Calculated properties

compound; space group; system; method; E_vac − E_VBM [eV]
CuPt-type GaAs0.5Sb0.5; -; (11-20)-oriented surface, 8.5 Å film; PBE; 4.74
ordered Sn0.5Ge0.5Te; C2/m; (11-20)-oriented surface, 8.6 Å film; PBEsol; 4.43